First-principles data

monoclinic ScPd<sub>3</sub>Ag (space group #8); DFT-PBEsol; atomic volume 15.8 Å³ per atom
orthorhombic Mg<sub>4</sub>BeSi<sub>10</sub>O<sub>25</sub> (space group #37); DFT-r2SCAN (remark: without LO-TO splitting); highest optical phonon frequency at Γ 1256 cm⁻¹
monoclinic VO<sub>2</sub>F (vanadium dioxide fluoride) (space group #9), spin polarization neglected; r2SCAN+rVV10; atomic volume 11.6 Å³ per atom
triclinic NbS<sub>2</sub>ICl (space group #2); DD-r2SCANH with spin-orbit coupling; smallest vertical gap relative to the band gap E<sub>g</sub>, both from DD-r2SCANH 0.03 eV
HgNbS2 (space group P-6m2); DFT-r2SCAN; atomic volume 22.1 Å³ per atom
orthorhombic calcium zirconium trioxide; DFT-PBEsol; net magnetization 0.00 μB per atom
monoclinic Sb<sub>2</sub>O<sub>2</sub>BrCl (space group #6); DFT-r2SCAN; calculated Kane energy at the minimum direct band gap 3.36 eV
rhombohedral Ti<sub>2</sub>Ga<sub>6</sub>SiC (space group #166); DFT-PBEsol; heat of formation -0.24 eV atom⁻¹
hexagonal TaSeS (space group #186); DFT (LDA); atomic volume 19.1 Å³ per atom
HgCr2O4 (space group Fd-3m); r2SCAN+U; mass density 7.44 g/cm3; energy above the convex hull of competing phases 9 meV per atom [measured: density = 7540 kg/m³ (cubic F)]
monoclinic HI<sub>3</sub>O<sub>8</sub> (space group #14); r2SCAN+D4; net magnetization 0.00 μB per atom
tetragonal Na<sub>2</sub>BeTiS<sub>4</sub> (space group #82); DFT-r2SCAN; net magnetization 0.00 μB per atom
Na3LuSb2F12 (space group No. 7); DFT-r2SCAN; net magnetization 0.00 μB per atom
orthorhombic ZrGeO<sub>4</sub> (zirconium orthogermanate) (space group #65); DFT-r2SCAN; static k value 23.3
tetragonal AuBe<sub>12</sub> (space group #139); DFT-PBE; calculated band gap 0.00 eV
trigonal CsCo<sub>2</sub>TaSe<sub>6</sub> (space group #162); DFT-r2SCAN; net magnetization 0.00 μB per atom
rhombohedral ZnHf(BO<sub>3</sub>)<sub>2</sub> (space group #148); DFT-r2SCAN; atomic volume 9.8 Å³ per atom
spinel ZnGa2O4 (space group Fd-3m); r2SCAN+rVV10; heat of formation -2.07 eV atom⁻¹
CaAs2O6 (space group P-31m); DD-r2SCANH with spin-orbit coupling; calculated band gap 7.34 eV
tetragonal PdCu<sub>2</sub> (space group #139); DFT-PBEsol; atomic volume 12.4 Å³ per atom
monoclinic RbSnF<sub>3</sub> (space group #11); DFT-r2SCAN; ω<sub>max</sub>(Γ) without LO-TO splitting 501 cm⁻¹; Raman shift of the strongest line from 120 to 400 cm⁻¹ 151 cm⁻¹; absolute Raman efficiency of the dominant line in the 120–400 cm⁻¹ window 8.6 10⁻⁹ per cm and steradian; total Raman scattering efficiency in the 120–400 cm⁻¹ range (excluding LO modes) 24.1 10⁻⁹ per cm and steradian; peak area of the strongest Raman mode in the 120–400 cm⁻¹ region normalized to the area of the entire spectrum 9 %
ilmenite-type calcium metaplumbate; DFT-r2SCAN; conduction-band effective mass 0.40 m_e
alpha-zirconium nitride iodide; DFT-r2SCAN; ε<sub>inf</sub> 5.84
RhAsTe (space group P213); r2SCAN+rVV10; hole effective mass in the heaviest direction 0.31 m_e; vertical energy spacing from the valence band edge to the next band below 0.64 eV; minimum energy separation to the next conduction band for states near the CBM 0.00 eV; smallest energy separation to the next band among states near the valence band maximum 0.37 eV; magnitude of the exchange splitting of the conduction band edge 0.00 eV; magnitude of the exchange splitting of the valence band edge 0.00 eV
monoclinic Pr<sub>2</sub>MgCu<sub>6</sub> (space group #12); a learned potential, at 300 K with vibrations, on a structure that the potential relaxed and DFT didn't; finite-temperature volume V at 300 K (MLIP, vibrations included) 17.14 Å³ per atom
tetragonal BaPd<sub>2</sub>BiSb (space group #129); DFT-r2SCAN; atomic volume 25.5 Å³ per atom
tetragonal BiF<sub>5</sub> (bismuth(V) fluoride) (space group #87); rev-vdW-DF2; heat of formation -1.83 eV atom⁻¹
orthorhombic BrF<sub>3</sub> (bromine(III) fluoride) (space group #19); r2SCAN+rVV10; net magnetization 0.00 μB per atom
YB6 (space group Pm-3m), element: Y, at: X; r2SCAN, harmonic; frequency of the lowest-lying optic mode at the Brillouin-zone centre (r²SCAN, imaginary taken as negative) 117 cm⁻¹; highest optical phonon frequency at the Gamma point calculated with r2SCAN without LO/TO splitting 1346 cm⁻¹; minimum r2SCAN phonon frequency at cell-doubling zone-boundary points (negative if imaginary) 10 cm⁻¹; frequency of the most unstable phonon mode from r2SCAN (negative, or 0 if all modes are stable) 0 cm⁻¹; highest frequency in the r²SCAN phonon dispersion 1346 cm⁻¹; average phonon frequency (r2SCAN) 607 cm⁻¹
Cd2SnSiP4 (space group I-4); DFT-HSE06; calculated direct band gap 2.03 eV
LiSbN2 (space group Pmc21); DFT-HSE06; calculated direct band gap 2.26 eV
monoclinic LiV<sub>2</sub>ReO<sub>9</sub> (space group #3); DFT-r2SCAN; static k value 8.2